formula & system & method & remark & axial hyperfine parameter b of ⁹¹Zr (defined by A∥ = a + 2b) [MHz] \\
\hline
m-ZrO$_2$ & N$_{O}$–Ti$_{Zr}$ complex, charge 0, spin 1/2, on the O site with 3 Zr at a mean 2.09 Å, about C1 symmetry, nucleus: Zr with 6 O at 2.05 to 2.25 Å and 1 N at 2.18 Å, 2.18 Å from the atom with the most spin & r2SCAN on HSE06 geometries & hardly checked against measurements for such a metal; this charge is never the stable one; the isotropic part lacks core polarization; in a test radical the isotropic part was over 25% off the all-electron value & -1.31 \\